{"compound": "BaAu2SnS4", "space_group": "I222", "system": "(010) surface, 3.8 Å film", "method": "r2SCAN+SOC", "ionisation energy [eV]": 5.9}
{"compound": "GaF3", "space_group": "R-3c", "system": "(10-10) surface, 7.2 Å film", "method": "r2SCAN meta-GGA", "ionisation energy [eV]": 10.1}
{"compound": "monoclinic Cs2Cd2SPo2(010) slab", "space_group": "C2/m", "system": "d_slab = 9.4 Å", "method": "BLYP", "ionisation energy [eV]": 4.0}
{"compound": "zirconium titanium tin selenide (ZrTi2Sn2Se10)", "system": "2D sheet", "method": "HSE06 hybrid DFT", "ionisation energy [eV]": 6.2}